Simulation summary

[r²SCAN on HSE06 geometries] A-type lanthanum sesquioxide, Ge–N defect pair (Ge(La)–N(O)), charge +3, spin 1/2, on the O site with 4 La at a mean 2.39 Å, about C1 symmetry, nucleus: O with 5 La at 2.42 to 2.99 Å, 3.08 Å from the atom with the most spin: nuclear quadrupole coupling constant of ¹⁷O = 0.75 MHz, Voronoi atomic spin population ρ = 0.036 electrons
[r²SCAN on HSE06 geometries] cubic yttrium sesquioxide, Al–vacancy defect pair (Al(Y)–V(O)), charge +1, spin 1/2, on the Y site with 6 O at a mean 2.28 Å, about C1 symmetry, nucleus: O with 1 Al at 1.87 Å and 3 Y at 2.37 to 2.53 Å, 2.37 Å from the atom with the most spin: nuclear quadrupole coupling constant of ¹⁷O = -2.52 MHz, Voronoi atomic spin population ρ = 0.040 electrons
[r²SCAN on HSE06 geometries] α-Al2O3 (space group R-3c), Rh on Al's site, charge +2, spin 1, about C1 symmetry, nucleus: O with 1 Rh at 1.84 Å and 3 Al at 1.93 to 2.11 Å, 1.84 Å from the atom with the most spin: nuclear quadrupole coupling constant of ¹⁷O = -3.26 MHz, Voronoi atomic spin population ρ = 0.293 electrons
[PBEsol on HSE06 geometries] zircon-type hafnium(IV) silicate, F–vacancy defect pair (F(O)–V(O)), charge 0, spin 1/2, about Cs symmetry, nucleus: O with 1 Si at 1.63 Å and 2 Hf at 2.13 to 2.24 Å, 2.97 Å from the atom with the most spin (remark: this charge is never the stable one; the sign means little, as η is near 1): nuclear quadrupole coupling constant of ¹⁷O = -2.62 MHz